Compound	Symmetry	System	Functional	Result
LuAuO2	R-3m	bands: hse06, direction: slowest, kelvin: 300, field: 300, length: 50	ensemble Monte Carlo (on r²SCAN's valleys corrected by HSE06)	longitudinal electron mobility for a field along the slowest transport direction, by Monte Carlo 60 cm² V⁻¹ s⁻¹
monoclinic GaZnCuTe3	Cm	temperature: 300, grain: 20, mass of: Te, mass: 79.0	Boltzmann equation in the hybrid HSE06, with Te's mass set to 79	coherence fraction κC/κL at room temperature (HSE06 phonon BTE, one element's mass changed) 1.00 %; Γ_4ph/Γ_total of heat-carrying modes (300 K, BTE, HSE06, modified mass for one element) 12.0 %; MFP above which phonons carry half of the heat at room temperature (HSE06 Boltzmann transport, mass of one element altered) 143.4 nm; a-axis phonon thermal conductivity κph at room temperature from HSE06 Boltzmann transport with one element's mass artificially changed 7.85 W/(m·K); HSE06 phonon thermal conductivity in the b direction at room temperature from Boltzmann transport theory with one element's mass artificially altered 9.05 W/(m·K); HSE06 phonon thermal conductivity in the c direction at room temperature from the Boltzmann transport equation with the mass of one atomic species changed 7.25 W/(m·K)